First-principles data

Q: What does r2SCAN+rVV10 give for monoclinic RbPTeSe<sub>3</sub> (No. 12)?
A: The occupied Te 5p band center relative to the Fermi level is -2.27 eV, the Se 4p PDOS per atom integrated over occupied states is 4.5 and the occupied Se 4p band center relative to the Fermi level is -2.45 eV.

Task: estimate the r2SCAN+rVV10 result for LaMg2Bi3 (Pmc21).
Answer: occupied Bi 6p band center relative to the Fermi level -2.40 eV